Simulation summary

We ran PBEsol ΔSCF on r2SCAN geometries on the boron-hydrogen pair (B(Al)–Hᵢ) in 2H-aluminum nitride (charge -1, atom: B with 1 H at 1.22 Å and 3 N at 1.63 to 1.64 Å, part of the defect) (remark: such values missed their lab check, which had only other elements) and found that its core-level B 1s binding-energy shift (relative to B on Al's site at charge 0) is -1.40 eV. When wurtzite Ga0.75Sc0.25N with compensating vacancies on 4.17% of the cation sites and compensating vacancies on 4.17% of the N sites (stress-free, one quasi-random Ga34Sc12N46 cell) is calculated with HSE06 (remark: not checked against measurements), the electromechanical coupling kt² is 2.2 %. When one K atom on free-standing graphene with a divacancy whose 4 rim atoms are replaced by N and O in turn is calculated with RPBE on r2SCAN+rVV10 geometries (remark: the same calculation in r2SCAN+rVV10 missed its lab check), the binding energy (at its deepest site, against the free atom, positive if bound) is 1.94 eV and the energy relative to an adatom on the pristine sheet (at its deepest site) is -1.06 eV. When HfCl4 adsorbed on Si(100) (2×1) reconstructed surface with every dimer atom capped by one H (1.18 nm² cell) is calculated with transition-state theory on optB88-vdW//r2SCAN+rVV10 (remark: not checked against measurements), the Arrhenius activation energy of molecular desorption (250 °C) is 0.47 eV, the log10 of the rate constant of molecular desorption in s⁻¹ (150 °C) is 10.7, the log10 of the rate constant of molecular desorption in s⁻¹ (250 °C) is 11.8, the log10 of the rate constant of molecular desorption in s⁻¹ (350 °C) is 12.5 and the log10 of the rate constant of molecular desorption in s⁻¹ (450 °C) is 12.9. When the gas-phase dissociation Cu(allyl)2 → Cu(allyl) + allyl is calculated with r2SCAN-D4//ωB97X-D3(BJ) (remark: not checked against measurements), the bond dissociation energy at 0 K is 1.80 eV. We ran PBEsol on Sr₂TiO₄:Sn (Ruddlesden-Popper structure, 1 Sn in place of Ti per 4 f.u.) (stress-free, space group P4/m, the ideal Ruddlesden-Popper cell's axes a ≤ b) (remark: not checked against measurements) and found that its lattice constant a is 3.908 Å, its lattice constant b is 3.908 Å, its lattice constant c is 12.565 Å, its volume per formula unit is 95.96 Å³ and its mean bond angle at the anions that join octahedra is 174.2 degrees. When hydroxylated rutile SnO2(110), with 4.7 terminal OH and 4.7 bridging OH per nm², after adsorbing 0.8 HF per nm² (1.29 nm² cell) is calculated with HSE06//r2SCAN+rVV10 (remark: sensitive to the slab's thickness), the highest occupied level of the slab's upper half (relative to vacuum) is -8.49 eV and the lowest unoccupied level of the slab's upper half (relative to vacuum) is -5.11 eV. We ran LDA on polar orthorhombic (Pca21) HfO2 with La on 6.25% of the cation sites, Si on 3.12% of the cation sites and compensating vacancies on 1.56% of the O sites (stress-free, one quasi-random Hf29La2SiO63 cell, single domain, axis 1 the long one and 3 along the polarization as counted from fluorite) (remark: not checked against measurements; a more distorted form of the stress-free polar phase is lower) and found that its elastic constant C11 is 363 GPa, its elastic constant C22 is 385 GPa, its elastic constant C33 is 382 GPa, its elastic constant C23 is 142 GPa, its elastic constant C13 is 136 GPa and its elastic constant C12 is 156 GPa. When copper incorporated on the carbon sublattice (Cu(C)) in tantalum carbide (#225) (rich limits set by the pure elements or spontaneous vacancies, ignoring other compounds) is calculated with optB86b-vdW on r2SCAN geometries (remark: not checked against measurements), the solution energy (Ta-rich, Cu from bulk Cu) is 2.58 eV and the solution energy (C-rich, Cu from bulk Cu) is 3.17 eV. When Mn at the Σ5 [001] symmetric tilt grain boundary with (310) boundary plane in fcc Cu (substituting for Cu, 4.95 solute atoms per nm²) is calculated with r2SCAN, the shortest Mn-Cu distance is 2.62 Å, the Bader charge of the Mn solute is 0.83 e, the expansion normal to the boundary, relative to the clean one is 0.11 Å and the magnetic moment of the Mn solute is 4.13 μB. We ran HSE06 ΔSCF on a Si atom (bonded to 3 N at 1.76 to 1.82 Å; 1.6 Å from the defect's centre; 3.8 Å into the amorphous Si3N4 from the interface at the metal face (0001) of Al0.25Ga0.75N) at an N vacancy (charge -1; 3.4 Å into the amorphous Si3N4 from the interface at the metal face (0001) of Al0.25Ga0.75N) in a stack of Al₀.₂₅Ga₀.₇₅N with Si₃N₄ films on its polar faces (remark: atoms' shifts narrowly missed their lab check; one small model of the interface; the frozen core made Si's shifts 12% too large in test molecules) and found that its core-level Si 2p binding-energy shift (relative to the same atom without the defect) is -2.01 eV. We ran RPBE//rev-vdW-DF2 on Ta(CH₃)₃Cl(ads) → Ta(CH₃)₃(ads) + Cl(ads) on Si-terminated TaSi₂(101̄2) (remark: this method puts whole depositions too far uphill; the surface itself rearranges) and found that its reaction energy (each species adsorbed separately) is -0.54 eV. We ran ωB97X-D3(BJ) on gaseous SrI⁻ (singlet, anion of: strontium monoiodide) and found that its Sr-I distance is 2.965 Å. We ran transition-state theory on HSE06-D3(BJ)//r2SCAN+rVV10 on the reaction SiH2Cl2(g) → SiHCl2* + H* (dissociative adsorption) at the two atoms of one dimer (bare Si and bare Si) on clean 2×1-reconstructed Si(001) surface with one Ge atom at the nearest like surface site to which the reaction site is not bonded (2.36 nm² cell) (remark: r2SCAN+rVV10 missed its lab check on barriers) and found that its log10 of the rate constant of crossing the barrier in s⁻¹ (from the adsorbed state, 800 °C) is 10.7 and its log10 of the rate constant of crossing the barrier in s⁻¹ (from the adsorbed state, 1000 °C) is 10.9. We ran ωB97M-V/SMD//B3LYP-D4 with 12 explicit outer waters on the [Cu(OH)₂]⁻ anion in water (linear, singlet) and found that its mean total intrinsic atomic orbital charge on the outer waters is -0.39 e. When Mo(CO)6 adsorbed on bare Mo(110) (1.12 nm² cell) is calculated with RPBE//r2SCAN+rVV10 (remark: not checked against measurements; the adsorbed molecule has a nearly broken bond), the molecular adsorption energy (negative if bound) is -2.22 eV. When subsurface O interstitial at the Al-terminated RuAl(100) surface (1.4 O atoms/nm², most stable site 2.15 to 4.3 Å deep) is calculated with r2SCAN+rVV10 on rescaled rev-vdW-DF2 geometries (remark: the same calculation in rev-vdW-DF2 missed its lab check on pure metals), the absorption energy (O taken from gaseous H2O minus H2, negative if exothermic) is 1.46 eV and the energy relative to O on the surface is 2.61 eV. When the gas-phase dissociative electron attachment e⁻ + ZnMe(NEt2) → ZnMe + NEt2⁻ is calculated with ωB97M-V//ωB97X-D3(BJ) (remark: not checked against measurements), the thermochemical threshold energy at 0 K is 2.40 eV. We ran HSE06 on gadolinium incorporated on the gallium sublattice (Gd(Ga)) in alpha-gallium(III) oxide and found that its lowest stable charge is 0.00 e. We ran r2SCAN+rVV10 on the reaction Si-O + H2O → Si-OH + H-O of one molecule with one Si-O bond in amorphous MgSiO3 (at one 1.71 Å bond picked for a low product, with the attacked Si bonded to 4 O, and the leaving O to 2 Si and 1 Mg at angles of 112° and 112° to the bond) (remark: not checked against measurements; a learned potential made the glass; other bonds change too; the search is unsure in glasses with a metal; counted from a lower form of the glass) and found that its energy of the molecule beside the bond before it reacts (relative to the free gas and the empty glass) is -0.52 eV. When the gas-phase dissociative ionization e⁻ + n-C3F7OCF=CF2 → CF3CFCF2OCFCF2⁺ (rearranged) + F + 2 e⁻ (parent molecule: perfluoro(propyl vinyl ether)) is calculated with ωB97M-V//ωB97X-D3(BJ) (remark: a ground state's spin is unsure), the thermochemical threshold energy at 0 K is 14.00 eV. We ran harmonic transition-state theory on RPBE//rev-vdW-DF2 on the reaction hfac* + N2H4* → Hhfac* + NH2NH* on Rh(111) (Hhfac: hexafluoroacetylacetone (enol), hfac: hexafluoroacetylacetonate) (remark: the saddle has no imaginary mode on a rigid slab; a lower minimum lies just before the saddle) and found that its log10 of the forward rate constant in s⁻¹ (200 °C, per site at unit coverages) is 12.0, its log10 of the forward rate constant in s⁻¹ (300 °C, per site at unit coverages) is 11.9 and its log10 of the forward rate constant in s⁻¹ (400 °C, per site at unit coverages) is 11.8. When an O atom (bonded to 1 Ga and 2 Zn; 2.93 Å from the defect) at an O vacancy holding one H (charge -1; as H on metal; the missing O was bonded to 1 In and 3 Zn; nearest metals Zn at 1.7 Å, Zn at 1.9 Å, Zn at 2.6 Å, In at 3.1 Å and Ga at 3.3 Å) in amorphous InGaZnO4 is calculated with HSE06 on r2SCAN geometries (remark: such values missed their lab check; a learned potential made the glass; metals trap two of the electrons, and in HSE06 such forms are almost never as stable as charge +1), the quadrupole coupling C_Q of ¹⁷O is 4.89 MHz. When SiF₃I(ads) → SiF₃(ads) + I(ads) on Si-terminated Mo₃Si(110) is calculated with RPBE//rev-vdW-DF2, the energy of the transition state relative to the gas-phase reactant is 0.45 eV. We ran PBE0-D3(BJ)/SMD//B3LYP-D4 with no outer waters and a literature proton hydration energy on the aqueous equilibrium [Ca(H2O)9]²⁺ ⇌ [Ca(OH)(H2O)6]⁺ + 2 H2O + H⁺ (remark: the same calculation in ωB97M-V/SMD missed its lab check; the method's mean absolute error on like measurements is 4.1 log units) and found that its pKa at 25 °C is 10.8. When Ta(NH₂)Cl₃* → Ta(NH)Cl₃* + H* on the N-terminated ε-TaN(101̄1) surface is calculated with RPBE//rev-vdW-DF2 (remark: this method puts whole depositions too far uphill), the reaction energy (each species adsorbed separately) is -1.23 eV. We ran ωB97M-V//ωB97X-D3(BJ) on gaseous CF3C(OH)CHCO (remark: not checked against measurements) and found that its adiabatic electron affinity (the anion is rearranged) is 3.54 eV. When the etch step (*Ge)2GeF2 + HF(g) + NH3(g) → (*Ge)GeF3 + *GeH + NH3(g) (HF breaking the Ge-Ge back bond, with NH3 as the proton's relay; once the site has reacted with 1 HF) on (111) surface of germanium with every outermost atom terminated by a single hydrogen atom (1.25 nm² cell) is calculated with HSE06-D3(BJ)//r2SCAN+rVV10 (remark: its k-points omit Γ, so the gap may be too wide), the calculated gap of the thin slab with its surface states (before the step) is 1.89 eV, the highest occupied level of the slab (before the step, relative to vacuum) is -5.38 eV, the lowest unoccupied level of the slab (before the step, relative to vacuum) is -3.49 eV, the calculated gap of the thin slab with its surface states (after the step, with any gaseous product gone) is 1.84 eV, the highest occupied level of the slab (after the step, with any gaseous product gone, relative to vacuum) is -5.65 eV and the lowest unoccupied level of the slab (after the step, with any gaseous product gone, relative to vacuum) is -3.81 eV. When gaseous TiF4(OMe2) is calculated with PBE0-D3(BJ), the shortest Ti-F distance (centre to ligand) is 1.752 Å, the longest Ti-F distance (centre to ligand) is 1.764 Å, the Ti-O distance (centre to ligand) is 2.263 Å, the intrinsic atomic orbital charge on the central Ti is 1.77 e and the Bader charge on the central Ti is 2.50 e. We ran transition-state theory on HSE06-D3(BJ)//r2SCAN+rVV10 on the reaction [I]* + HfCp(NMe2)3 → NMe2* + [I]Hf(C5H5)(NMe2)2 (HfCp(NMe2)3 = (cyclopentadienyl)tris(dimethylamido)hafnium) at a full inhibitor layer of iodoethane (bound by EtI → C2H5* + I*; 1.7 per nm²), less one molecule per cell, on a-HfO₂ (6.7 OH/nm²) (1.19 nm² cell, gas at 10 Pa) (remark: not checked against measurements; in the adsorbed product the ligand only bridges to the surface; one patch of a glass that a learned potential made; other bonds change too; with estimated vibrations) and found that its log10 of the net rate per site in s⁻¹, ignoring competing reactions (150 °C) is -10.1, its log10 of the net rate per site in s⁻¹, ignoring competing reactions (250 °C) is -6.5 and its log10 of the net rate per site in s⁻¹, ignoring competing reactions (350 °C) is -5.9. When a Ga atom (neighbours O at 1.86, 1.92, 1.92, 2.04 and 2.13 Å; nearest metal Zn at 3.02 Å; 4.85 Å from the defect) at an O vacancy (charge +1; the missing O was bonded to 3 Ga; nearest metals Ga at 1.6 Å, Ga at 2.7 Å, Ga at 2.8 Å, Ga at 3.1 Å and Ga at 3.4 Å) in amorphous Ga-Zn oxide (Ga:Zn = 5:1) is calculated with HSE06 on r2SCAN geometries (remark: a learned potential made the glass; this form is never the stable one in HSE06), the net s spin on the atom (in its PAW sphere) is 0.003 electrons, the net p spin on the atom (in its PAW sphere) is 0.002 electrons and the net d spin on the atom (in its PAW sphere) is 0.001 electrons. We ran r2SCAN molecular dynamics on the C recoil in silicon carbide (#186) (4H polytype, on one of the polytype's inequivalent sites, bonded to 4 Si, 192-atom cell at 0 K, kicked about 3° off the line of one of its bonds, towards that neighbour, 3° from pointing at a bonded neighbour, 68° from the c axis, on a line that passes 0.1 Å from the Si atom 1.9 Å ahead) and found that its greatest kinetic energy of any other atom (after a recoil of 11.9 eV) is 5.7 eV, its greatest kinetic energy of any other atom (after a recoil of 14.3 eV) is 7.2 eV, its greatest kinetic energy of any other atom (after a recoil of 17.2 eV) is 9.0 eV, its greatest kinetic energy of any other atom (after a recoil of 20.6 eV) is 11.2 eV, its greatest kinetic energy of any other atom (after a recoil of 24.8 eV) is 14.0 eV and its greatest kinetic energy of any other atom (after a recoil of 29.7 eV) is 17.4 eV.